{"compound": "InAl7N5P3", "space_group": "Pm", "method": "PBEsol", "volume per atom [Å³/atom]": 14.3}
{"compound": "NaZnIrH6", "space_group": "F-43m", "method": "SCAN", "volume per atom [Å³/atom]": 8.2}